[scalar-relativistic MP2] Fe–Os pair (neutral atoms, isolated), lowest-energy spin-unrestricted solution found (remark: less sure, as one determinant describes the pair poorly; unlike r2SCAN's): N_α − N_β at R = 1.4 Å = 0.00, N_α − N_β at R = 1.6 Å = 2, N_α − N_β at R = 1.8 Å = 0.00
[LAK on r2SCAN geometries] amorphous In-Zn-O with In:Zn = 2:1, O atom (bonded to 3 In and 1 Zn; 3.24 Å from the defect) at an O vacancy holding one H (charge +1; as H on metal; the missing O was bonded to 3 In and 1 Zn; nearest metals Zn at 1.8 Å, In at 2.1 Å, In at 2.3 Å, In at 2.6 Å and In at 3.4 Å) (remark: such values missed their lab check; a learned potential made the glass): ¹⁷O quadrupole coupling C_Q (eQV_zz/h) = 3.01 MHz